DFT results

When O vacancy with added N near the amorphous SiO2/amorphous InGaZnO4 interface (model 2) (at a depth of 0.5 Å in amorphous InGaZnO4 from interface 2) is calculated with TASK (remark: one site in one model; one charge is only metastable; the glass itself may hold the carrier; includes a wider rearrangement of the stack; an unsure charge correction; the same calculation in HSE06 missed its lab check), the transition level above valence band of amorphous InGaZnO4 (+5/+4) is -0.35 eV.